Computed values

* TlMg7RhSn15O40 [P1], (120) surface: r2SCAN meta-GGA specific surface energy 0.91 J/m^2
* trigonal ordered Ge0.25Si0.75 [P-3m1, #164], (01-13) surface: r2SCAN meta-GGA specific surface energy 1.35 J/m^2
* triclinic GaCrSiO5 [P-1, #2], (1 0 0) surface: r2SCAN meta-GGA specific surface energy 0.88 J/m^2
* orthorhombic Ba3Mg4Si4 (barium magnesium silicide) [Immm, #71], (1 2 1) surface: r2SCAN meta-GGA specific surface energy 0.72 J/m^2